{"compound": "rutile SnO₂", "space_group": "P4₂/mnm, #136", "system": "O interstitial, charge +1, spin 1/2, about C1 symmetry, nucleus: Sn with 6 O at 2.06 to 2.07 Å, 4.27 Å from the atom with the most spin", "method": "DD-PBE0 on HSE06 geometries", "remark": "the isotropic part lacks core polarization", "Fermi contact term of the ¹¹⁹Sn hyperfine interaction [MHz]": 6.72, "¹¹⁹Sn dipolar hyperfine coupling T (A∥ = a_iso + 2T) [MHz]": -0.32}